First-principles data

Task: estimate the r2SCAN+rVV10 result for cubic SnLi [Pm-3m].
Answer: ΔE vs. competing phases 24 meV atom⁻¹ and D(E_F) 0.30 per eV per atom

Task: estimate the r2SCAN result for cubic AlMo2Nb [Fm-3m].
Answer: V/N 15.9 Å3/atom

Task: estimate the r2SCAN result for cubic LuRa2AsO6 [Fm-3m].
Answer: formation energy -2.72 eV per atom

Q: What does optB86b-vdW give for MgCdCl4 [R-3m]?
A: The net magnetic moment μ is 0.00 μ_B/atom.

Task: estimate the HSE06 result for Ba4Ti3Si3O16 [Cm].
Answer: calculated smallest direct gap 5.78 eV

Task: estimate the r2SCAN result for layered perovskite neodymium dititanate.
Answer: electronic contribution to the dielectric constant 5.08, frequency of the lowest-lying optical mode 60 cm⁻¹, highest Γ-point phonon frequency including LO–TO splitting 846 cm⁻¹, highest principal index of refraction 2.29 and maximum principal-axis Born charge Z* for Ti 6.18 e

Task: estimate the r2SCAN result for CuAlCl4 [I-4].
Answer: static k value 4.3

Q: What does HSE06 give for monoclinic Ga2Li2TeSe3 [C2]?
A: The calculated smallest direct gap is 2.99 eV.

Q: What does r2SCAN+rVV10 give for rhombohedral TiGeF6 [R-3]?
A: The calculated band gap is 2.74 eV.

Task: estimate the HSE06 result for rhombohedral CdPbF6 [R-3].
Answer: calculated smallest direct gap 4.30 eV

Q: What does r2SCAN give for BaCoP [P213]?
A: The formation energy is -0.69 eV per atom.

Q: What does r2SCAN give for cubic Pd2TiMg [Fm-3m]?
A: The V/N is 15.6 Å3/atom.

Task: estimate the r2SCAN result for rock-salt GeS [Fm-3m].
Answer: formation energy -0.14 eV per atom
As measured, GeS (Pnma) has a formation enthalpy of -69 kJ/mol (298 K).

Q: What does PBEsol give for tetragonal Pb5Ca2Si [P4/mmm]?
A: The crystal density is 8.82 g/cc and the D(E_F) is 0.27 per eV per atom.

Q: What does r2SCAN give for triclinic Rb2Sb4O7 [P-1]?
A: The crystal density is 5.00 g/cc, the ΔE vs. competing phases is 132 meV atom⁻¹ and the cohesive energy (E_coh) is 3.86 eV per atom.

Task: estimate the r2SCAN result for tetragonal InCu2Y2 [P4/mbm].
Answer: solar absorptivity of a planar surface 41 %, plasmonic quality factor −ε_1/ε_2 at 300 nm 0.48, reflectivity R(λ = 300 nm) 51 % and light transmittance τ_v of a layer of thickness 10 nm under daylight illumination 34 %

Task: estimate the HSE06 result for cubic TlLi2Sb [Fm-3m].
Answer: calculated smallest direct gap 0.51 eV

Task: estimate the r2SCAN result for trigonal LaSiI [P-3m1].
Answer: net magnetic moment μ 0.00 μ_B/atom

Q: What does r2SCAN give for Na8(HPO4)(PO4)2 [Pmn21]?
A: The net magnetic moment μ is 0.00 μ_B/atom.

Q: What does HSE06 give for LiNbTeS [R3m]?
A: The calculated smallest direct gap is 1.59 eV.

Q: What does r2SCAN+rVV10 give for Ba2AsI [R-3m]?
A: The pressure coefficient of the mean refractive index is 35.18 10⁻³ per GPa, the max. stress optical coefficient (SOC) is 16.67 per TPa, the maximum acousto-optical figure of merit n⁶p²/(ρv³) for longitudinal sound waves is 57.17 10⁻¹⁵ s³/kg and the largest Brillouin scattering figure of merit n⁷p²/ρv is 885 10⁻⁹ m² s/kg.

Q: What does r2SCAN give for monoclinic CaSi2H4I2 [C2/m]?
A: The hole effective mass in the heaviest direction is 21.9 m₀, the splitting between the top two valence bands at the VBM is 0.33 eV, the closest approach in energy of the next band to the lowest conduction band in the vicinity of the CBM is 0.45 eV, the smallest energy separation to the next band among states near the valence band maximum is 0.25 eV and the r2SCAN hole effective mass averaged in the layer plane is 0.36 m₀.

Task: estimate the HSE06 result for rhombohedral CsSiCl3 [R3m].
Answer: calculated band gap 3.27 eV

Task: estimate the r2SCAN result for BaPd3Tl2 [P6mm].
Answer: V/N 22.8 Å3/atom